According to r2SCAN+rVV10, an antipolar o-Hf₀.₅Zr₀.₅O₂ (100) film (Pbca, freestanding, 3 cation layers thick) (indices based on a 10.0 × 5.2 × 5.1 Å unit cell, layered Hf/Zr ordering, bare surfaces) (remark: not checked against measurements; it may have no barrier to the lower form; only metastable) has a mean cation q_Bader (cation layer 1 from the higher-E_vac face) of 2.55 e, a mean cation q_Bader (cation layer 2 from the higher-E_vac face) of 2.65 e and a mean cation q_Bader (cation layer 3 from the higher-E_vac face) of 2.57 e.

According to r2SCAN+rVV10, a free-standing (101) film of 8 cation layers cut from non-polar orthorhombic (Pbcn) HfO2 (indexed on a 4.9 × 5.7 × 5.2 Å cell, bare) (remark: not checked against measurements) has a mean cation Bader charge Q_B in cation layer 1 from the surface, averaged over the upper and lower faces of 2.61 e, a mean cation Bader charge Q_B in cation layer 2 from the surface, averaged over the upper and lower faces of 2.64 e, a mean cation Bader charge Q_B in cation layer 3 from the surface, averaged over the upper and lower faces of 2.65 e and a mean cation Bader charge Q_B in cation layer 4 from the surface, averaged over the upper and lower faces of 2.66 e.

According to r2SCAN+rVV10, a free-standing ZrO₂ slab (parent phase: polar orthorhombic Pca21, orientation: (101), cation layers: 8) (biaxially strained by +1.5%, bare surfaces, polar axis [001]) (remark: not checked against measurements; it may have no barrier to the lower form; only metastable) has an avg. cation Bader charge, cation layer no. 1 from positive polar face of 2.59 e, an avg. cation Bader charge, cation layer no. 2 from positive polar face of 2.67 e, an avg. cation Bader charge, cation layer no. 3 from positive polar face of 2.68 e, an avg. cation Bader charge, cation layer no. 4 from positive polar face of 2.68 e, an avg. cation Bader charge, cation layer no. 5 from positive polar face of 2.69 e and an avg. cation Bader charge, cation layer no. 6 from positive polar face of 2.68 e.